DFT results

Y4Al2O9 (P21/c), Mg on Al's site, site 4e at 0.09 0.68 0.38 by DD-RSH-CAM (remark: further charges may be stable) => transition level above valence band (+1/-1) 2.28 eV, transition level below conduction band (+1/-1) 5.47 eV
hexagonal Ca₃SbBO₃ (P6₃/mmc, no. 194), oxygen-on-antimony antisite (O_Sb) by DFT-HSE06 => transition level above valence band (+1/0) 1.48 eV, transition level below conduction band (+1/0) 1.41 eV, transition level above valence band (0/-1) 2.24 eV, transition level below conduction band (0/-1) 0.65 eV